SnGeS2 (P4/mmm) by GGA-PBEsol → formation energy -0.3 eV per atom